First-principles data

Crystal; Functional; Remark; Δ‡H at 298 K (doublet PES, referenced to separated reactants) [kJ mol⁻¹]
gas-phase reaction W(OH)3Cl2 + H2O → W(OH)4Cl + HCl; r²SCAN-D4//ωB97X-D3(BJ); "the same calculation in ωB97M-V missed its lab check on activation energies; the saddle lies below the separated products; a structure keeps a stray imaginary mode; strong spin-orbit coupling is left out"; 0.6